Relaxed structures from a DFT study of P substituting for Al at the Σ5 (310)[001] symmetric tilt grain boundary in θ-CuAl2

They can include metastable forms and reference structures, such as a clean host or a free molecule. Learned potentials proposed many of the starting structures, and made any amorphous part.

A bicrystal and its third vector (Al111Cu56P), relaxed in r2SCAN:
168
Lattice="9.5995 0 0 -2.3999 9.4891 0.0001 0.0001 0.0003 26.7125" pbc="T T T"
Cu 1.184 1.058 0.001
Cu 3.591 1.057 0.001
Cu 5.986 1.058 0.001
Cu 8.392 1.059 0.001
Al -0.009 3.391 0.001
Al 4.787 3.392 0.001
Al 2.388 5.236 0.001
Al 7.186 5.211 0.001
Al -0.018 6.384 0.001
Al 4.793 6.385 0.001
Al 2.384 8.304 0.001
Al 7.188 8.306 0.001
Al -0.011 8.806 1.518
Al 4.787 8.805 1.516
Al 7.188 2.55 1.649
Al 2.391 2.554 1.641
Cu -1.183 4.743 1.988
Cu 1.164 4.742 1.989
Cu 3.614 4.745 1.989
Cu 5.961 4.742 1.992
Al -0.011 0.729 2.25
Al 4.787 0.731 2.248
Al 7.189 6.945 2.267
Al 2.386 6.95 2.268
Al -0.015 3.115 3.518
Al 4.789 3.113 3.519
Al -0.013 6.3 3.618
Al 4.792 6.301 3.622
Cu -1.208 8.556 3.792
Cu 1.183 8.561 3.792
Cu 3.592 8.561 3.789
Cu 5.984 8.559 3.789
Al 2.387 1.302 4.074
Al 7.189 1.303 4.083
Al 2.387 4.498 4.218
Al 7.19 4.502 4.217
Al 2.387 6.938 5.374
Al 7.186 6.93 5.391
Al -0.013 0.592 5.468
Al 4.788 0.596 5.47
Cu 1.188 2.828 5.728
Cu 3.586 2.83 5.729
Cu 5.991 2.836 5.74
Cu 8.385 2.832 5.738
Al -0.018 5.07 6.005
Al 4.794 5.073 6.016
Al -0.015 8.294 6.057
Al 4.792 8.29 6.051
Al 2.388 1.199 7.295
Al 7.186 1.191 7.284
Al 2.388 4.41 7.337
Al 7.186 4.401 7.385
Cu -1.213 6.647 7.626
Cu 1.183 6.652 7.594
Cu 3.59 6.666 7.599
Cu 5.989 6.659 7.635
Al 2.382 8.89 7.885
Al 7.195 8.889 7.871
Al -0.009 2.548 7.964
Al 4.786 2.561 7.966
Al -0.036 4.991 9.138
Al 4.806 4.997 9.137
Al -0.015 8.171 9.264
Al 4.787 8.183 9.27
Cu 6 0.928 9.536
Cu 8.379 0.915 9.538
Cu 1.191 0.912 9.553
Cu 3.583 0.928 9.553
Al 2.384 3.199 9.725
Al 7.187 3.199 9.774
Al 2.382 6.411 9.795
Al 7.193 6.31 9.885
Al -0.024 2.539 11.003
Al 4.799 2.546 11.006
Al 7.183 8.742 11.098
Al 2.395 8.777 11.109
Cu 1.197 4.811 11.287
Cu 3.57 4.822 11.284
Cu 5.988 4.697 11.504
Cu 8.378 4.686 11.505
Al -0.041 6.923 11.709
Al 4.809 6.929 11.707
Al 2.387 0.595 11.783
Al 7.189 0.673 11.826
Al -0.076 1.136 13.357
Al 4.857 1.135 13.357
P 2.389 2.43 13.358
Al 7.17 3.157 13.357
Al 0.363 3.91 13.357
Al 4.396 3.926 13.357
Al 2.38 6.05 13.357
Al 7.188 6.113 13.357
Cu -1.218 8.417 13.357
Cu 1.195 8.393 13.357
Cu 3.585 8.387 13.357
Cu 5.981 8.409 13.357
Al 2.387 0.595 14.931
Al 7.189 0.673 14.889
Al -0.041 6.923 15.006
Al 4.809 6.929 15.007
Cu 5.988 4.697 15.211
Cu 8.378 4.687 15.209
Cu 1.197 4.812 15.428
Cu 3.57 4.822 15.431
Al 7.183 8.742 15.616
Al 2.394 8.777 15.606
Al -0.025 2.54 15.712
Al 4.799 2.547 15.709
Al 7.192 6.31 16.83
Al 7.187 3.199 16.94
Al 2.381 6.412 16.919
Al 2.384 3.199 16.99
Cu 1.19 0.913 17.161
Cu 3.582 0.929 17.162
Cu 6 0.928 17.178
Cu 8.378 0.915 17.177
Al 4.786 8.183 17.444
Al -0.016 8.171 17.451
Al -0.037 4.992 17.577
Al 4.805 4.998 17.578
Al 4.786 2.562 18.749
Al -0.01 2.548 18.75
Al 2.382 8.891 18.83
Al 7.194 8.889 18.843
Cu -1.214 6.647 19.088
Cu 1.182 6.653 19.12
Cu 3.589 6.667 19.116
Cu 5.988 6.659 19.079
Al 7.185 4.401 19.329
Al 2.387 1.2 19.419
Al 7.185 1.192 19.431
Al 2.387 4.411 19.378
Al -0.019 5.071 20.709
Al 4.793 5.074 20.699
Al -0.016 8.294 20.657
Al 4.791 8.29 20.664
Cu 1.187 2.829 20.986
Cu 3.585 2.83 20.985
Cu 5.99 2.837 20.974
Cu 8.384 2.833 20.976
Al -0.013 0.592 21.247
Al 4.787 0.597 21.244
Al 2.387 6.939 21.341
Al 7.186 6.931 21.323
Al 2.387 4.499 22.496
Al 7.19 4.502 22.497
Al 2.387 1.303 22.64
Al 7.188 1.303 22.631
Cu -1.208 8.557 22.923
Cu 1.183 8.561 22.923
Cu 3.592 8.562 22.925
Cu 5.984 8.56 22.925
Al -0.013 6.301 23.097
Al 4.791 6.301 23.092
Al -0.015 3.116 23.197
Al 4.788 3.113 23.195
Al 7.189 6.946 24.447
Al 2.386 6.951 24.446
Al -0.011 0.729 24.465
Al 4.787 0.732 24.467
Cu -1.183 4.744 24.726
Cu 1.164 4.743 24.726
Cu 3.614 4.746 24.726
Cu 5.961 4.743 24.722
Al 2.391 2.554 25.074
Al 7.188 2.551 25.066
Al -0.011 8.806 25.197
Al 4.787 8.806 25.199

A bicrystal and its third vector (Al55Cu28P), relaxed in r2SCAN:
84
Lattice="4.7997 0 0 2.3999 9.4891 -0.0001 -0.0001 -0.0003 26.735" pbc="T T T"
Cu 1.194 1.043 0.003
Cu 3.601 1.043 0.003
Al 4.797 3.379 0.003
Al 2.397 5.206 0.003
Al 4.797 6.365 0.003
Al 2.397 8.287 0.003
Al 4.797 8.785 1.515
Al 2.397 2.539 1.645
Cu 3.624 4.732 1.993
Cu 5.971 4.732 1.993
Al 4.797 0.722 2.251
Al 2.397 6.939 2.267
Al 4.797 3.105 3.522
Al 4.797 6.297 3.616
Cu 3.601 8.552 3.791
Cu 5.993 8.552 3.791
Al 2.397 1.294 4.08
Al 2.397 4.499 4.218
Al 2.397 6.924 5.38
Al 4.797 0.59 5.47
Cu 1.2 2.83 5.736
Cu 3.594 2.83 5.736
Al 4.797 5.07 6.012
Al 4.797 8.292 6.051
Al 2.397 1.191 7.29
Al 2.397 4.413 7.356
Cu 3.599 6.662 7.61
Cu 5.995 6.663 7.61
Al 2.397 8.897 7.878
Al 4.796 2.555 7.963
Al 4.797 5.007 9.131
Al 4.796 8.187 9.26
Cu 1.205 0.927 9.546
Cu 3.589 0.927 9.546
Al 2.398 3.209 9.739
Al 2.399 6.378 9.834
Al 4.797 2.581 10.955
Al 2.398 8.776 11.119
Cu 3.591 4.779 11.372
Cu 6.006 4.782 11.369
Al 4.798 6.939 11.714
Al 2.396 0.62 11.795
Al 4.796 1.131 13.37
P 2.39 2.473 13.369
Al 4.804 3.896 13.37
Al 2.398 6.026 13.37
Cu 3.594 8.394 13.37
Cu 6.001 8.396 13.37
Al 2.396 0.62 14.945
Al 4.798 6.939 15.026
Cu 3.591 4.779 15.368
Cu 6.006 4.781 15.371
Al 2.398 8.776 15.622
Al 4.797 2.58 15.785
Al 2.399 6.378 16.907
Al 2.398 3.208 17.001
Cu 1.205 0.926 17.195
Cu 3.59 0.926 17.195
Al 4.797 8.187 17.481
Al 4.798 5.006 17.61
Al 4.797 2.555 18.778
Al 2.397 8.896 18.862
Cu 3.599 6.661 19.131
Cu 5.995 6.662 19.13
Al 2.397 4.412 19.385
Al 2.397 1.19 19.45
Al 4.797 5.069 20.728
Al 4.797 8.291 20.689
Cu 1.2 2.829 21.005
Cu 3.594 2.829 21.005
Al 4.797 0.589 21.27
Al 2.397 6.923 21.361
Al 2.397 4.498 22.522
Al 2.397 1.294 22.66
Cu 3.601 8.551 22.949
Cu 5.993 8.551 22.95
Al 4.797 6.296 23.124
Al 4.797 3.105 23.218
Al 4.797 0.721 24.49
Al 2.397 6.938 24.474
Cu 3.623 4.731 24.748
Cu 5.971 4.731 24.748
Al 2.397 2.538 25.096
Al 4.797 8.784 25.226
